Task: estimate the r²SCAN result for ZnGa12O19 (R-3).
Answer: V/N 10.5 Å^3/atom

Task: estimate the PBEsol result for NbMoSi (Fmmm).
Answer: V/N 15.1 Å^3/atom